{"compound": "MoNi3Al2", "space_group": "P4/mmm, No. 123", "method": "r2SCAN meta-GGA", "average DOS within approximately ±0.2 eV of the Fermi level [states/eV per atom]": 0.641}
{"compound": "ordered Mg0.5Zn0.5Se", "space_group": "P-4m2, No. 115", "system": "+0.75% equibiaxial strain in (001)", "method": "r2SCAN meta-GGA", "calculated smallest direct gap [eV]": 2.384}
{"compound": "Cu2SnS3", "space_group": "Imm2", "system": "at 6 GPa", "method": "r2SCAN meta-GGA", "lowest zone-center optical phonon frequency (negative if imaginary) [cm-1]": 58.55}
{"compound": "PbCd3S4", "space_group": "Cm", "system": "on the lattice of PbCd3Se4", "method": "PET-OMAD-S (machine-learned potential)", "lowest zone-center optical phonon frequency (negative if imaginary) [cm-1]": 34.74}
{"compound": "Sn3Si2Ge", "space_group": "Imm2, No. 44", "system": "-1% equibiaxial strain in (001)", "method": "GFN1-xTB (tight binding)", "cell volume per atom [Å³ per atom]": 27.3}
{"compound": "FrAu2CuSe2", "space_group": "C2/m", "system": "-2% uniaxial strain along [010]", "method": "r2SCAN meta-GGA", "lowest zone-center optical phonon frequency (negative if imaginary) [cm-1]": 35.22, "⟨ε∞⟩": 5.341, "orientationally averaged refractive index in the long-wavelength limit": 2.311}
{"compound": "CaAg3Ga2", "space_group": "Cmmm", "system": "+2% biaxial strain in the (001) plane, other dimensions held", "method": "HSE06 hybrid DFT", "lowest zone-center optical phonon frequency (negative if imaginary) [cm-1]": 50.15}
{"compound": "ordered PbGe0.75Sn0.25", "space_group": "R3m, No. 160", "method": "PET-OMat-S (machine-learned potential)", "formation enthalpy [eV atom⁻¹]": 0.22}
{"compound": "Nb2S5", "space_group": "P2_1/m, No. 11", "method": "GW (G₀W₀@HSE06)", "calculated bandgap energy [eV]": 1.37}
{"compound": "ZnGeP2", "space_group": "P-4m2, No. 115", "method": "rSCAN", "calculated bandgap energy [eV]": 0.43, "experiment": "ZnGeP2 (chalcopyrite, I-42d): band gap 2.2 eV (0 K, direct)"}
{"compound": "In6NP4As", "space_group": "R3, No. 146", "method": "HSE06 hybrid DFT", "calculated smallest direct gap [eV]": 0.490}
{"compound": "ordered MgS0.25Te0.75", "space_group": "Pmn2_1, No. 31", "method": "HSE06 hybrid DFT", "cell volume per atom [Å³ per atom]": 30.6}